{"compound": "OH on Mo(110) with preadsorbed ethylbenzene (1.7 molecules/nm²)", "system": "1.75 nm² cell, PhEt: ethylbenzene", "method": "optB88-vdW//rev-vdW-DF2", "remark": "the same calculation in rev-vdW-DF2 missed its lab check on clean surfaces; the search may have missed a lower arrangement of the layer; the clean surface's cell may differ in width", "change in adsorption energy from the clean surface (positive if weaker) [eV]": 0.17}
{"compound": "decomposition AlCl3F* → AlCl3* + F* over Al-terminated γ-TiAl(110)", "method": "optB88-vdW//rev-vdW-DF2", "remark": "the same calculation in rev-vdW-DF2 missed its lab check", "activation barrier from the adsorbed reactant [eV]": 0.30}
{"compound": "amorphous In-Zn-O with In:Zn = 1:1", "system": "O atom (bonded to 3 In and 1 Zn; 3.80 Å from the defect) at interstitial H (charge +1; as a hydroxyl; nearest metals Zn at 2.4 Å, Zn at 2.6 Å, In at 2.6 Å, In at 2.8 Å and In at 3.0 Å)", "method": "r2SCAN meta-GGA", "remark": "not checked against measurements; a learned potential made the glass; without the cell's charged background, about 0.2 eV higher per unit of positive charge; with the core hole its sign may differ", "initial-state O 1s binding-energy shift (relative to its element's mean in the defect-free film) [eV]": 0.57, "initial-state O 1s binding-energy shift (relative to the same atom without the defect) [eV]": 0.12}
{"compound": "the reaction Ru(acac)3* + H* → Ru(acac)2* + Hacac* on Ru/Si-terminated CsCl-type RuSi(110)", "system": "Hacac: acetylacetone (enol), acac: acetylacetonate", "method": "r²SCAN+rVV10//rev-vdW-DF2", "remark": "the same calculation in rev-vdW-DF2 missed its lab check; the path may rise further; only an estimate, as no saddle converged", "activation barrier from the separately adsorbed reactants [eV]": 1.42}
{"compound": "zincblende zinc selenide", "system": "antimony-for-selenium substitution", "method": "DD-RSH-CAM", "distance from the Sb atom to its nearest neighbour, Zn (charge +3) [Å]": 2.70, "displacement of the Sb atom from the lattice site (charge +3) [Å]": 1.28, "distance from the Sb atom to its nearest neighbour, Zn (charge +1) [Å]": 2.62, "displacement of the Sb atom from the lattice site (charge +1) [Å]": 0.07, "distance from the Sb atom to its nearest neighbour, Zn (charge 0) [Å]": 2.55, "displacement of the Sb atom from the lattice site (charge 0) [Å]": 0.05}
{"compound": "clean NiSi(010) slab (Miller indices referred to the Pnma cell with b shortest)", "system": "O atom (bonded to S, and to Si of the surface) of intact adsorbed SOCl2, surface coverage 0.89 nm⁻²", "method": "r²SCAN ΔSCF on r²SCAN+rVV10 geometries", "remark": "not checked against measurements; the thin slab distorts; the surface is metastable, as it has a lower form; at best metastable, as a reacted form is lower", "core-level O 1s binding-energy shift (relative to O bonded to S in gaseous SOCl2, after adding the adsorbate-free surface's work function) [eV]": -2.21, "initial-state part of the O 1s shift (relative to O bonded to S in gaseous SOCl2, after adding the adsorbate-free surface's work function) [eV]": 0.48, "final-state (screening) part of the O 1s shift (relative to O bonded to S in gaseous SOCl2, after adding the adsorbate-free surface's work function) [eV]": -2.69}
{"compound": "amorphous In-Ga-Zn oxide (In:Ga:Zn = 1:2:1)", "system": "In atom (bonded to 5 O at 2.05 to 2.29 Å), defect-free, quenched sample 4", "method": "r²SCAN with semicore states", "remark": "such values missed their lab check, which had only other elements; a learned potential made the glass", "quadrupole coupling C_Q of ¹¹⁵In [MHz]": 136}
{"compound": "monoclinic HfO2", "space_group": "P21/c", "system": "La on Hf's site next to interstitial H, charge +1, spin 1/2, about C1 symmetry, nucleus: La with 7 O at 2.28 to 2.45 Å and 1 H at 2.85 Å, part of the defect, 2.34 Å from the atom with the most spin", "method": "HSE06 hybrid DFT", "net spin on the atom (in its Voronoi cell) [electrons]": 0.024, "net s spin on the atom (in its PAW sphere) [electrons]": 0.003, "net p spin on the atom (in its PAW sphere) [electrons]": 0.016, "net d spin on the atom (in its PAW sphere) [electrons]": 0.004, "net f spin on the atom (in its PAW sphere) [electrons]": 0.003}
{"compound": "amorphous In-Ga-O with In:Ga = 1:1", "system": "O atom (bonded to 1 In and 2 Ga; 3.02 Å from the defect) at interstitial H (charge -1; as H on metal; nearest metals In at 1.7 Å, In at 2.0 Å, Ga at 3.2 Å, Ga at 3.5 Å and In at 3.5 Å)", "method": "r2SCAN meta-GGA", "remark": "such values missed their lab check; a learned potential made the glass; usually not the lowest form at this charge; includes a lasting rearrangement of the glass", "quadrupole coupling C_Q of ¹⁷O [MHz]": 6.21, "field-gradient asymmetry η": 0.39}
{"compound": "amorphous InGaZnO_x (In/Ga/Zn molar ratio 10/1/1)", "system": "O atom (bonded to 4 In at 2.13 to 2.39 Å), quenched, defect-free, sample ID 4", "method": "r2SCAN meta-GGA", "remark": "such values missed their lab check; a learned potential made the glass", "quadrupole coupling C_Q of ¹⁷O [MHz]": 1.14, "field-gradient asymmetry η": 0.83}
{"compound": "H2PO4⁻-mediated Si–O bond scission in the SiO2 model cluster Si(OSiH3)2F-OSiH3 in water", "system": "3 additional explicit water molecules, 1 M etchant, associative pathway, not the lowest path found", "method": "LC-ωPBE-D3(BJ)/SMD//B3LYP-D4", "remark": "this method missed its lab check", "Gibbs energy barrier at 25 °C (largest rise from the reactants or any minimum reached first) [kJ/mol]": 47.3}
{"compound": "bare Ir(111)", "system": "surface Ir atom (bonded to H and 9 Ir; level with the adsorbate-free surface's top heavy atom; one of 4 alike) beside reacted GeH4 (split into GeH (on Ir) and 3 × H (on Ir)), coverage 0.98 per nm²", "method": "PBEsol ΔSCF on r²SCAN+rVV10 geometries", "remark": "its lab check passed, but had no case like this; other products may be lower", "core-level Ir 4f7/2 binding energy (from the Fermi level, calibrated to one measured line) [eV]": 60.37, "core-level Ir 4f7/2 binding-energy shift (relative to the substrate's own line) [eV]": -0.43}